Simulation summary

* Ti2ZnSb3 [P-4m2]: PBEsol+SOC N(E) within ~0.2 eV of EF 0.666 states/eV per atom
* hexagonal HfZr2VN4 [#187]: HSE06 N(E) within ~0.2 eV of EF 0.329 states/eV per atom
* tetragonal Hf3TiCN3 [#123], same cell size and shape as Hf3ZrCN3: r2SCAN N(E) within ~0.2 eV of EF 0.328 states/eV per atom
* orthorhombic Co5Ga [#65]: LDA N(E) within ~0.2 eV of EF 1.418 states/eV per atom, spin polarization near the Fermi level -55.37 %, max. atomic spin moment ms 1.303 Bohr magnetons